DFT results

Calculations on the neutral H interstitial (H_i) in trigonal Al6N5P (space group P3m1) (36-atom supercell, referenced to the pure elements) with revPBE (remark: doubtful: it includes the strain energy of another functional's geometry) yield a formation energy of 0.96 eV.

With DFT-PBEsol, we obtain for a neutral W-site vacancy (V_W) (site 2 of 2) in monoclinic CuW2Ti2 (space group Cm) (25-atom supercell, referenced to the pure elements) a formation energy of 2.05 eV.

With PET-OMat-S (machine-learned potential), we obtain for a neutral Cd vacancy in Cd2ZnS2Se (space group I-4m2) (30-atom cell, from the pure elements) a formation energy of 2.98 eV.

Calculations on a neutral Ta-on-Y antisite in M'-YTaO4 (space group P2/c) (24-atom cell, from the pure elements) with PET-OMat-S (machine-learned potential) yield a formation energy of 5.55 eV.

Calculations on a neutral Zn-site vacancy (V_Zn) (site 1 of 5) in monoclinic ZnS (space group Cm) (S-rich limit, 30-atom supercell) with DFT (LDA) (remark: doubtful: it includes the strain energy of another functional's geometry) yield a formation energy of 2.48 eV.

Calculations on a neutral Na vacancy in rock-salt NaCl (space group Fm-3m) (54-atom cell, Cl-rich) with DFT-PBEsol yield a formation energy of 1.35 eV.

With SCAN, we obtain for a neutral Si-on-Ge antisite (site 2 of 2) in GeSi4 (space group R3m) (40-atom cell, Si-rich) (remark: doubtful: it includes the strain energy of another functional's geometry) a formation energy of 0.03 eV.

Calculations on a neutral Mo-on-W antisite (Mo_W) in hexagonal ordered W0.5Mo0.5N (space group P63/mmc) (32-atom supercell, referenced to the pure elements) with DFT (LDA) (remark: doubtful: it includes the strain energy of another functional's geometry) yield a formation energy of -0.54 eV.

Calculations on a neutral Se vacancy (next to 1 Se and 1 Te) in TeSe (space group P2) (24-atom cell, Se-rich) with rVV10 (remark: doubtful) yield a formation energy of 1.06 eV.

Calculations on a neutral Nb-site vacancy (V_Nb) (site 2 of 3) in orthorhombic ordered Ta0.25Nb0.75N (space group Pmm2) (32-atom supercell, referenced to the pure elements) with DFT (LDA) (remark: doubtful: it includes the strain energy of another functional's geometry) yield a formation energy of 2.50 eV.

With DFT-PBEsol, we obtain for a neutral Ti-site vacancy (V_Ti) (site 2 of 2) in monoclinic Ti3SrBa2O9 (space group Pm) (30-atom supercell, referenced to the pure elements) (remark: doubtful: it relaxed to a cell whose proportions differ from the given one's by over 8%) a formation energy of 14.91 eV.

With DFT-PBE, we obtain for a neutral C-site vacancy (V_C) in cubic TlTi3C (space group Pm-3m) (35-atom supercell, referenced to the pure elements) (remark: doubtful: it includes the strain energy of another functional's geometry) a formation energy of 2.55 eV.